Pd5Cd(0 0 1) slab [C2/m, no. 12]
functional: RPBE
RPBE adsorption energy of H: -0.23 eV
RPBE adsorption energy of S: -0.60 eV
ΔE_H* − ΔE_S* (RPBE): 0.36 eV

CrTi3N4(1 0 0) slab [Pm-3m, no. 221]
functional: r²SCAN
E_surf: 1.37 J/m²

Co2Th3N5 [Immm, no. 71]
functional: r2SCAN+rVV10
max. atomic moment: 0.84 Bohr magnetons
J_s: 0.00 T
magnitude of the spin polarisation of the Fermi-level density of states: 0.00 %
lowest energy among non-FM spin configurations, referenced to FM: -10 meV per magnetic atom

LaBiMg17O20 [P21/m, no. 11]
functional: r2SCAN+U
net magnetization: 0.00 μ_B/atom

CaInS2Cl [P3m1, no. 156], substitutional Na on the Ca site
functional: the study of a defect (r2SCAN+rVV10, against HSE06's band edges, with one trapped carrier's self-interaction removed)
energy of formation of the defect with the Fermi energy at the gap centre, in the growth limit that favours it: 1.19 eV

LaNb7S16 [Pmma]
functional: r2SCAN+rVV10
formation energy from the elements: -1.23 eV atom⁻¹

Hg3ZnS4 [Cmcm]
functional: r²SCAN
volume per atom: 25.4 Å³ per atom

Cu3TaSe2S2 [Cmm2, no. 35]
functional: DD-r2SCANH with spin-orbit coupling
theoretical energy band gap: 2.85 eV